DFT results

Crystal, System, Theory, Remark, Result
bcc-Mo(110)/S/bcc-Mo(110) with an interfacial S areal density of 12.5 nm⁻², "stacking from bottom to top, close-packed rows parallel", DFT (PBEsol), the same calculation in r2SCAN missed its lab check; an idealized interface, work of separation (at the weakest cut) 0.98 J/m²
the Σ57 (445)[1-10] symmetric tilt grain boundary in bcc W, -, RPBE, not checked against measurements, work of separation 4.39 J/m²
Σ5 [001] (110)/(7-10) asymmetrical tilt grain boundary in face-centered cubic copper, -, DFT (r2SCAN), not checked against measurements; the cut leaves faces that lie above the crystal's plain ones, work of separation 2.83 J/m²